Calculated properties

Calculations on ZrBeSi (P6₃/mmc, no. 194) (r2SCAN-relaxed structure) with LAK yield a product ρλ of resistivity and mean free path (constant mean free path, along a) of 43.7 ×10⁻¹⁶ Ω m², a product ρλ of resistivity and mean free path (constant mean free path, along c) of 41.5 ×10⁻¹⁶ Ω m² and a product ρλ of resistivity and mean free path (constant mean free path, from the conductivity's mean over directions) of 43.0 ×10⁻¹⁶ Ω m².